Calculated properties

When Sr<sub>2</sub>MnPbTe<sub>4</sub> [P2/m] is calculated with optB88-vdW, the highest spin moment of any atom is 4.325 μB.
We ran r2SCAN meta-GGA on ordered Sn<sub>0.6</sub>Si<sub>0.4</sub> [Imm2] and found that its cell volume per atom is 28.6 Å³ per atom.
When Hf2InC MAX phase [P63/mmc] is calculated with r2SCAN meta-GGA, the cell volume per atom is 17.6 Å³ per atom.
When alpha-silicon nitride [P31c] is calculated with r2SCAN meta-GGA, the frequency of the lowest Γ-point optical mode (negative values denote imaginary frequencies) is 203.3 cm-1, the mean high-frequency relative permittivity is 4.016, the orientationally averaged refractive index in the long-wavelength limit is 2.004 and the n<sub>e</sub> − n<sub>o</sub> is -0.013. Measurements on Si3N4 (P31c) find a refractive index of 2.1 (α, single crystal). Measurements on Si3N4 (amorphous) find an electronic permittivity of 3.8.